First-principles data

With DFT (r2SCAN), we obtain for Cl substituting for S in Cu3AsS4 [P-43m] (1 in 16) a density of states N(E) averaged over approximately E_F ± 0.4 eV of 0.347 states/eV per atom. Calculations on the (0 1 0) MnFe7 surface [Cmmm, No. 65] (9.8-Å-thick slab) with SevenNet-l3i5 (machine-learned potential) yield a surface formation energy of 1.83 J m⁻².